Simulation summary

Formula & Symmetry & System & Method & Remark & Result \\
\hline
Ga$_{0.75}$Sc$_{0.25}$N in the flat-layer P6_3/mmc-type hexagonal structure (planarity imposed), 4.17% of cation sites occupied by B & - & zero stress, one Ga$_{34}$Sc$_{12}$B$_2$N$_{48}$ special quasirandom structure (SQS) & r2SCAN+rVV10 & - & volume per cation site 22.90 Å³; ratio of the c to the a lattice parameter 1.391 \\
low-density a-InGaZnO$_4$ (ρ = 4.75 g/cm³) & - & O atom (bonded to 1 In and 2 Ga; 2.78 Å from the defect) at an O vacancy holding one H (charge +1; as H on metal; the missing O was bonded to 2 Ga and 1 Zn; nearest metals Ga at 1.7 Å, Ga at 1.9 Å, Zn at 2.3 Å, Ga at 3.6 Å and In at 3.8 Å) & r2SCAN & not checked against measurements; a learned potential made the glass; without the cell's charged background, about 0.2 eV higher per unit of positive charge; with the core hole its sign may differ & O 1s binding energy shift without final-state effects, relative to the O average in the defect-free film 0.25 eV; O 1s binding energy shift without final-state effects, relative to the same atom in the absence of the defect 0.31 eV \\
Al & Fm-3m & P on Al's site at the top of the slip by 1/6[11-2] on (111) & r2SCAN & not checked against measurements & E$_{seg}$ at the site nearest the fault plane, negative for binding -0.183 eV; change in fault energy per 1% of sites, estimated for a dilute random solid solution -11.2 mJ/m² \\
H atom loss from gaseous SiHClBrI to form SiClBrI & - & - & PBE0-D3(BJ)//ωB97X-D3(BJ) & not checked against measurements & bond dissociation energy at 0 K 3.50 eV \\
Y adatom on a free-standing 1T-HfSe$_2$ monolayer containing a single top-layer Se vacancy & - & - & HSE06+rVV10 on r2SCAN+rVV10 geometries & the same calculation in r2SCAN+rVV10 missed its lab check; a site away from the opening is lower & binding energy at the most stable site, relative to the free atom (positive = bound) 4.46 eV; ΔE at the most stable site, relative to an adatom on the defect-free sheet -0.32 eV \\
amorphous SiO2 with 4.1 F per nm² & - & Cl atom (in Cl3MoO; bonded to Mo; one of 3 alike) of reacted MoOCl4 (split into Cl3MoO (on O) and Cl (on Si)), coverage 0.69 per nm² & r2SCAN+rVV10 & one small patch, and a learned potential made the glass; the surface is metastable, as it has a lower form; other products may be lower & Cl–Mo bond length 2.29 Å; height z (z = 0 at the top heavy atom of the adsorbate-free surface) 1.5 Å \\
reaction W(CO)$_2$(NO)⁺(g) → W(CO)(NO)⁺(g) + CO(g) & - & - & ωB97M-V//ωB97X-D3(BJ) & not checked against measurements; a ground state's spin is unsure; spin-contaminated & dissociation energy D_0 2.25 eV \\
oxygen vacancy with 2 incorporated fluorine atoms near the interface of amorphous HfO$_2$ on amorphous In$_2$O$_3$ & - & 0.6 Å deep in a-In$_2$O$_3$, measured from interface 1 & r2SCAN & one site in one model; a lower structure may be missing; not checked against measurements & E$_{bind}$(2 F) referenced to free atoms, positive for binding, at E$_F$ = E$_V$ of a-In$_2$O$_3$ 6.75 eV; E$_{bind}$(2 F) referenced to free atoms, positive for binding, at E$_F$ = midgap of a-In$_2$O$_3$ 7.77 eV; energy released on binding 2 free F atoms, for E$_F$ = E$_{CBM}$ of amorphous In$_2$O$_3$ 8.89 eV \\
cesium–hafnium neutral-atom pair in isolation & - & minimum-energy electronic state among those found & scalar-relativistic r2SCAN & - & HOMO energy at 0.9 Å -3.22 eV; HOMO energy at 1 Å -3.24 eV; HOMO energy at 1.1 Å -3.22 eV; HOMO energy at 1.2 Å -3.32 eV; HOMO energy at 1.3 Å -3.46 eV; HOMO energy at 1.4 Å -3.66 eV \\
β-Si3N4(0001) with 6.0 OH and 6.0 NH per nm² & - & etch step (*N)SiF3 + H2O(g) → *NH + SiF3(OH)(g) (H2O breaking the last Si-N back bond; once the site has reacted with 2 HF), 1.50 nm² cell & HSE06-D3(BJ)//r2SCAN+rVV10 & not checked against measurements; the surface is metastable, as it has a lower form & E$_{ads}$ = E(surface + reactant) − E(surface) − E(reactant) -0.56 eV; ΔE (separated reactants → separated products) -0.33 eV; relative energy of the adsorbed product state (separated reactants = 0) -1.10 eV; desorption energy of the gas-phase product 0.77 eV \\
rhombohedral barium titanate & - & fluorine interstitial (F$_\text{i}$) & HSE06 & a lower state may be missing; a further charge may be stable; this method missed its lab check & lowest thermodynamically stable charge state -1 e \\
amorphous indium gallium oxide with an atomic In:Ga ratio of 1:1 & - & O atom (neighbours Ga at 1.80 Å (which has 4 O), Ga at 1.96 Å (5 O), In at 2.05 Å (7 O)), pristine structure from quench run 1, 1 eV line broadening, absolute energy scale set by the measured peak of ZnO & LAK with a full core hole on r2SCAN geometries & not checked against measurements; a learned potential made the glass & oxygen K-edge photoabsorption cross section at peak 1 of 3 1.10 Mb; O K-edge XANES peak height (absolute cross section, 2nd of 3 peaks) 0.64 Mb; O K-edge XANES peak cross-section (peak 3 of 3) 0.76 Mb \\